DFT (r2SCAN) predicts that C-site N (N_C) (site 4 of 4) in VSi3C4 (space group P3m1) (1 of 16 replaced) (remark: doubtful: it includes the strain energy of another functional's geometry) has a substitution energy of -1.13 eV.
DFT (LDA) gives Si-site B (B_Si) (next to 1 Si and 3 Sn) in ordered Si0.5Ge0.25Sn0.25 (space group P3m1) (1 of 18 replaced) (remark: doubtful: it includes the strain energy of another functional's geometry) a substitution energy of 0.39 eV.
PET-OMAD-S+D3(BJ) (machine-learned potential) predicts that a 2D sheet of WMoSe3Te (space group Pmn21) (2-layer slab) has a cleavage energy of 0.94 J/m2.
WC gives a neutral N vacancy defect (Vac_N) (site 1 of 2) in β-silicon nitride (28-atom supercell) a largest spin moment on one atom of 0.208 μB.